Calculated properties

With MS0, we obtain for SrCrF6 (R-3m) (remark: doubtful: it includes the strain energy of another functional's geometry) an E_f of -3.1 eV per atom.
With PBEsol, we obtain for Mg3Ir2RhIn3 (P-62m) an average DOS within approximately ±0.2 eV of the Fermi level of 0.392 states/eV per atom, a VRH shear modulus G of 44.29 GPa, a Young's modulus (Voigt–Reuss–Hill average) of 118.0 GPa, a C11 of 202.3 GPa, a C12 of 115.5 GPa and a C13 of 73.54 GPa.
Calculations on Ag substituting for Cd in H2CdO2 (Cm) (1 in 6) with GW (G0W0@HSE06) yield a theoretical HOMO-LUMO gap of 3.374 eV.
Calculations on a neutral vacant manganese site (next to 6 Mn, 4 Ta and 4 V) in TaV2Mn3 (P4/mmm) (calculated in a cell of 24 atoms) with r²SCAN+rVV10 yield an average DOS within approximately ±0.4 eV of the Fermi level of 0.446 states/eV per atom.
With SevenNet-0+D3(BJ) (machine-learned potential), we obtain for In7GaSe5S3 (Pm) an E_f of -0.5 eV per atom.
With BEEF-vdW, we obtain for the (110) surface of CeSi2 (I41/amd) (5.7 Å film) (remark: doubtful: it includes the strain energy of another functional's geometry) a surface energy γ of 1.1 J m⁻².
With r²SCAN+rVV10, we obtain for V2Mn3Al(101) surface (P4/mmm) (slab thickness = 8.2 Å) (remark: doubtful) an average DOS within approximately ±0.2 eV of the Fermi level of 0.668 states/eV per atom, a spin polarisation of the electronic states near the Fermi level of -7.75 % and a maximum local spin moment of 4.005 μB.
With r2SCAN, we obtain for La2CuZn4Ga3 (P-4m2) a length of lattice vector a of 4.309 Å and a lattice constant c of 10.32 Å.
With HSE06, we obtain for a neutral vacant scandium site in Sc2CuAl (P4/mmm) (32-site supercell, all Δμ = 0 relative to the elemental phases) (remark: doubtful: it includes the strain energy of another functional's geometry) a formation energy E_f of 1.8 eV.
Calculations on Sc3Zr(11-20) surface (P-6m2) (slab thickness = 9.8 Å) with r²SCAN+SOC yield an average DOS within approximately ±0.2 eV of the Fermi level of 1.630 states/eV per atom.
With BEEF-vdW, we obtain for MoMn2Ga(110) surface (Fm-3m) (slab thickness = 4.1 Å) (remark: doubtful) a net magnetic moment μ of 1.3 μB per atom.
Calculations on a neutral O vacancy (site 2 of 4) in FeAsO4 (P-1) (36-atom cell) with HSE06 yield a theoretical maximum gap around the Fermi energy of 2.669 eV, a theoretical HOMO-LUMO gap of 2.669 eV, a total spin moment per cell of 0.000 μB and a maximum local spin moment of 4.091 μB.
Calculations on SrFe2P2(101) surface (I4/mmm) (slab thickness = 3.6 Å) with HSE06 (remark: doubtful: it includes the strain energy of another functional's geometry) yield a surface energy γ of 0.4 J m⁻².
With PBEsol, we obtain for an indium substitutional on copper (4-fold site) in Cu4O3 (I4_1/amd) (1 out of 16) (remark: doubtful: it relaxed to a cell whose proportions differ from the given one's by over 8%) a substitutional energy of -0.9 eV.
With r2SCAN, we obtain for the (010) surface of Bi3AsTe3 (P21/m) (8.6 Å film) an E_vac − E_VBM of 4.8 eV.
With PBEsol, we obtain for a bromine substitutional on chlorine in KCuFCl2 (I4/mcm) (1 out of 12) an average DOS within approximately ±0.4 eV of the Fermi level of 0.252 states/eV per atom.